Computed values

Within r²SCAN ΔSCF on r²SCAN+rVV10 geometries, a surface Ti atom (bonded to 5 N, and to O of the adsorbate; 0.1 Å below the adsorbate-free surface's top heavy atom) beside intact adsorbed EtOH on bare TiN(100) surface (adsorbate coverage of 0.86 per nm²) (remark: its lab check passed, but had no case like this) is found to have a titanium 2p3/2 core-electron binding energy shift (ΔCEBE) from the same level in the substrate of 0.16 eV, an initial-state component of the Ti 2p3/2 binding energy shift with respect to the substrate line of 0.26 eV and a final-state (screening) contribution to the Ti 2p3/2 binding energy shift from the substrate line of -0.10 eV.